Computed values

BeGeN₂ (100) in Pna2₁, orthorhombic (10.3 Å film) was studied in HISS, where its E_vac − E_CBM equals 3.37 eV.
Within BLYP, Ga₄NP₂Sb (11-20) in P3m1, trigonal (5.7 Å film) is found to have an E_vac − E_CBM of 3.93 eV.
Within HISS, the (110) surface of La2NSeF in C2/m (3.8 Å film) (remark: doubtful: the cells may differ in a second way, such as a distortion that only some of them made, so their differences needn't come from the stated change) is found to have an E_vac − E_CBM of 1.62 eV.
Within HSE12+SOC, KIrS₂ (11-20) in P-3m1, trigonal (11.0 Å film) is found to have an E_vac − E_CBM of 2.31 eV.